Calculations on a shorted capacitor of polar (Pca21) ZrO2 (001) between VO2-ended SrVO3(001) electrodes (8 cation planes thick, cubic perovskite SrVO3 strained to fit the film, abrupt single-domain model, polarization counted from cubic fluorite) with RPBE on r2SCAN+rVV10 geometries (remark: not checked against measurements; the electrode is strained by up to 6.3%; an electrode reconstructed; sensitive to spin) yield an out-of-plane internal field E_int in the film (positive if parallel to the polarization) of 6.0 MV/cm.
Calculations on a shorted capacitor of wurtzite Al0.75Sc0.25N (0001) between Zr(0001) electrodes (8 cation planes thick, ordered alloy with zigzag chains of the rarer cation, hcp Zr strained to fit the film, single domain) with LDA on r2SCAN+rVV10 geometries (remark: not checked against measurements; an interface reacted) yield an out-of-plane internal field E_int in the film (positive if parallel to the polarization) of 4.6 MV/cm.
With LDA on r2SCAN+rVV10 geometries, we obtain for tetragonal (P4mm) PbTiO₃(001) sandwiched between short-circuited Pt(001) electrodes (13 cation planes thick, ending in TiO2, fcc Pt strained to fit the film, abrupt single-domain model) (remark: not checked against measurements; a band edge is near the Fermi level in r2SCAN+rVV10, so carriers may spill into the film) an out-of-plane internal field E_int in the film (positive if parallel to the polarization) of -2.1 MV/cm.
Calculations on a shorted capacitor of wurtzite AlN (0001) between Nb-ended NbN(111) electrodes (8 cation planes thick, rock-salt NbN strained to fit the film, abrupt single-domain model) with RPBE on r2SCAN+rVV10 geometries (remark: not checked against measurements; an electrode reconstructed) yield an out-of-plane internal field E_int in the film (positive if parallel to the polarization) of -2.7 MV/cm.
With RPBE on r2SCAN+rVV10 geometries, we obtain for a shorted SrRuO₃(001)/BaTiO₃(001)/SrRuO₃(001) MFM stack (tetragonal P4mm ferroelectric, RuO₂ electrode termination) (17 cation planes thick, ending in BaO, cubic perovskite SrRuO3 strained to fit the film, abrupt single-domain model, with Pb in place of all the outermost cations at its top interface, polarized toward the top interface) (remark: not checked against measurements; sensitive to spin; a band edge may be pinned at the Fermi level) an out-of-plane internal field E_int in the film (positive if parallel to the polarization) of -2.1 MV/cm.
Calculations on a shorted FeCAP made of (001)-oriented Pca21 HfO₂ and (111)-oriented, nitrogen-terminated ZrN electrodes (8 cation layers thick, ZrN (NaCl structure) strained to the film's in-plane lattice, single-domain state, abrupt interfaces, polarization zero at cubic fluorite) with LDA on r2SCAN+rVV10 geometries (remark: not checked against measurements; the electrode is strained by up to 6.9%; an electrode reconstructed) yield an out-of-plane internal field E_int in the film (positive if parallel to the polarization) of 6.3 MV/cm.
Calculations on a shorted capacitor of polar (Pca21) Hf0.5Zr0.5O2 (001) between W(110) electrodes (8 cation planes thick, ordered alloy, bcc W strained to fit the film, abrupt single-domain model, polarization counted from cubic fluorite, with 1/2 O added for each outermost cation at its top interface, polarized toward the top interface) with r2SCAN+rVV10 (remark: not checked against measurements) yield an out-of-plane internal field E_int in the film (positive if parallel to the polarization) of -0.7 MV/cm.
Calculations on a shorted capacitor of wurtzite Al0.67Sc0.33N (0001) between Hf-ended HfN(111) electrodes (8 cation planes thick, ordered alloy with zigzag chains of the rarer cation, rock-salt HfN strained to fit the film, abrupt single-domain model) with LDA on r2SCAN+rVV10 geometries (remark: not checked against measurements; a band edge is near the Fermi level in r2SCAN+rVV10, so carriers may spill into the film) yield an out-of-plane internal field E_int in the film (positive if parallel to the polarization) of -2.3 MV/cm.
Calculations on t-BaTiO₃(001) (space group P4mm) between Co-terminated CoAl(001) electrodes in short circuit (16 cation planes thick, ending in TiO2 below and BaO above, CsCl-type CoAl strained to fit the film, abrupt single-domain model, polarized away from the top interface) with LDA on r2SCAN+rVV10 geometries (remark: not checked against measurements; sensitive to spin; carriers spilled into the film in r2SCAN+rVV10, so barriers and fields reflect a pinned band edge, not the interface) yield an out-of-plane internal field E_int in the film (positive if parallel to the polarization) of -1.7 MV/cm.
Calculations on a (001) slab of HfO₂ in the monoclinic P21/c phase between shorted W(110) capacitor plates (8 cation planes thick, clamped to the polar phase's lattice, twofold axis a along the polar phase's long axis, bcc W strained to fit the film, abrupt single-domain model) with r2SCAN+rVV10 (remark: not checked against measurements) yield an electric field across the film thickness (magnitude) of 0.1 MV/cm.
Calculations on tetragonal (P4mm) BaTiO₃(001) sandwiched between short-circuited Al(001) electrodes (17 cation planes thick, ending in TiO2, fcc Al strained to fit the film, abrupt single-domain model) with PBEsol on r2SCAN+rVV10 geometries (remark: not checked against measurements; carriers spilled into the film in r2SCAN+rVV10, so barriers and fields reflect a pinned band edge, not the interface) yield an out-of-plane internal field E_int in the film (positive if parallel to the polarization) of 0.0 MV/cm.
With r2SCAN+rVV10, we obtain for a shorted capacitor of polar (Pca21) Hf0.5Zr0.5O2 (111) between Au(111) electrodes (6 cation planes thick, ordered alloy, fcc Au strained to fit the film, abrupt single-domain model, polarization counted from cubic fluorite) (remark: not checked against measurements; the electrode is strained by up to 7.2%; an electrode reconstructed) an out-of-plane internal field E_int in the film (positive if parallel to the polarization) of -2.5 MV/cm.